First-principles data

We ran r²SCAN+U shifted to the HSE06 gap on monoclinic MoSbO₅ (space group P2₁/c) and found that its refractive index at 589 nm (at 3° from c) is 2.33, its refractive index at 589 nm (at 3° from b) is 2.45 and its refractive index at 589 nm (nearly perpendicular to the bc plane) is 2.53.
When GdAgTe2 (space group P-421m) is calculated with r²SCAN+rVV10 shifted to the HSE06 gap, the refractive index at 589 nm (across c) is 3.91 and the refractive index at 589 nm (along c) is 3.83.
When rhombohedral SrCrCmZrO₆ (space group R3m) is calculated with r²SCAN+U shifted to the HSE06 gap, the refractive index at 589 nm (across c) is 2.08 and the refractive index at 589 nm (along c) is 2.10.
We ran r²SCAN shifted to the HSE06 gap on tetragonal HfSrN₂ (space group I-42d) and found that its refractive index at 589 nm (across c) is 2.43 and its refractive index at 589 nm (along c) is 2.40.
We ran r²SCAN shifted to the HSE06 gap on monoclinic Ta₂Ac₂O₇Cl₂ (space group C2/m) and found that its refractive index at 589 nm (at 3° from c) is 2.07, its refractive index at 589 nm (nearly perpendicular to the bc plane) is 2.08 and its refractive index at 589 nm (along b) is 2.11.
We ran r²SCAN+U shifted to the HSE06 gap on Rb2NaCrO4 (space group P21) and found that its refractive index at 589 nm (at 24° from a) is 1.79, its refractive index at 589 nm (along b) is 1.84 and its refractive index at 589 nm (at 27° from c) is 1.84.
When triclinic C₂H₉FeNO₇P₂ (space group P-1) is calculated with r²SCAN+U+rVV10 shifted to the HSE06 gap, the refractive index at 589 nm (at 39° from c) is 1.65, the refractive index at 589 nm (at 28° from b) is 1.67 and the refractive index at 589 nm (at 23° from a) is 1.68.
We ran r²SCAN+rVV10 shifted to the HSE06 gap on orthorhombic Bi₂GaRb₃ (space group Ibam) and found that its refractive index at 589 nm (along a) is 3.25, its refractive index at 589 nm (along b) is 2.52 and its refractive index at 589 nm (along c) is 3.50.